Simulation summary

the zinc–zirconium neutral-atom pair in isolation (lowest-energy state found, zero impact parameter, as a function of c.m. collision energy) was studied in scalar-relativistic PBE0 (remark: not checked against measurements), where its apsis of the collision at 1000 eV equals 0.607 Å and its apsis of the collision at 3000 eV equals 0.4271 Å.
gaseous RuO2 was studied in ωB97M-V//PBE0-D3(BJ), where its E(triplet) − E(singlet) equals 63.1 kJ mol⁻¹.
Within LAK on r2SCAN geometries, an O atom (bonded to 2 In, 1 Ga and 1 Zn; 3.88 Å from the defect) at an O vacancy holding one H (charge +1; as H on metal; the missing O was bonded to 2 In and 1 Ga; nearest metals Ga at 2.0 Å, In at 2.1 Å, In at 2.7 Å, Ga at 3.0 Å and Zn at 3.3 Å) in amorphous InGaZnO4 of low density (5.53 g/cm³) (remark: such values missed their lab check; a learned potential made the glass) is found to have a C_Q(¹⁷O) of 2.33 MHz.
Within rev-vdW-DF2//r2SCAN+rVV10, the reaction AlCH3(g) → AlCH3* (adsorption of a growth species) on clean GaN(0001)-(2×2) with Ga adatoms (slab model with a 1.05 nm² lateral cell) (remark: not checked against measurements) is found to have a ΔE_ads (negative when energetically favorable) of -2.73 eV.